{"compound": "Ga8Mg3Sr3", "space_group": "C2/m", "system": "Mg_Sr^× (site 1 of 2), relative to the pure elements, supercell of 28 atoms", "method": "MS-B86bl", "remark": "doubtful: it includes the strain energy of another functional's geometry", "defect formation enthalpy ΔHf [eV]": 1.73}
{"compound": "PdScGe", "space_group": "P31m", "system": "As_Ge (next to 6 Pd and 3 Sc), substitution level 1/9", "method": "OFR2", "mean density of states in a window of roughly ±0.4 eV centred on EF [states/eV per atom]": 0.539}
{"compound": "Ba3Zr2O7", "space_group": "I4/mmm", "method": "DFT (PBEsol)", "remark": "doubtful", "harmonic mean of the directional hole effective masses [m₀]": 1.433}
{"compound": "Al4Mn3YO12", "space_group": "Im-3", "system": "Pb_Mn, substitution level 1/6", "method": "WC", "remark": "not the ground state; doubtful", "total magnetic moment per cell [Bohr magnetons]": 19}
{"compound": "Pb3SeTe2(100)", "space_group": "P4/nmm", "system": "11.3 Å slab", "method": "r2SCAN meta-GGA", "E_vac − E_VBM [eV]": 4.78}
{"compound": "AlGeO3", "space_group": "P-31m", "method": "RPA@r²SCAN", "ΔHf [eV/atom]": -2.54}
{"compound": "TiMgO3(010)", "space_group": "P-1", "system": "9.7 Å slab", "method": "r²SCAN+D3(BJ)", "surface formation energy [J m⁻²]": 1.30}
{"compound": "SnSr2O2S2", "space_group": "C2/m", "method": "HSE06 hybrid DFT", "theoretical band gap [eV]": 3.50}
{"compound": "La3Pd2Ge4", "space_group": "C2/m", "method": "DFT (PBEsol)", "V/N [Å3/atom]": 22.4}
{"compound": "Al3Ga3P4As2", "space_group": "Cm", "system": "Ga_As^× (site 2 of 2), periodic cell with 36 atoms", "method": "DD-RSH-CAM", "remark": "doubtful: the moment doesn't fit the electron count, so bands are partly filled on this k-mesh", "theoretical width of the largest electronic gap close to EF [eV]": 0.909, "theoretical energy separation between the highest filled and lowest empty states [eV]": 0.000, "total magnetic moment per cell [Bohr magnetons]": 0.750, "largest on-site spin moment [Bohr magnetons]": 0.152}
{"compound": "CoIrMo2(110)", "space_group": "P4/mmm", "system": "3.8 Å slab", "method": "HISS", "work function [eV]": 4.34}
{"compound": "Al3NiRh2", "space_group": "P2/m", "method": "HISS", "V/N [Å3/atom]": 12.6}
{"compound": "PdCo4Mn", "space_group": "P2/m", "method": "DFT (PBEsol)", "bulk modulus B0 [GPa]": 193}
{"compound": "ordered BaAg2Sn0.5Ge1.5", "space_group": "P-4m2", "system": "V_Sn^×, periodic cell with 40 atoms", "method": "r2SCAN meta-GGA", "mean density of states in a window of roughly ±0.4 eV centred on EF [states/eV per atom]": 0.493}
{"compound": "Zn3In2Ge3N8", "space_group": "Pm", "system": "neutral N vacancy (site 2 of 8), 32-atom cell", "method": "HSE06 hybrid DFT", "theoretical energy separation between the highest filled and lowest empty states [eV]": 0.000}
{"compound": "In5Ga3Se8", "space_group": "P3m1", "system": "Si substituting for In (site 5 of 5), 1 in 15", "method": "rVV10", "remark": "doubtful", "total magnetic moment per cell [Bohr magnetons]": 0.240, "largest on-site spin moment [Bohr magnetons]": 0.035}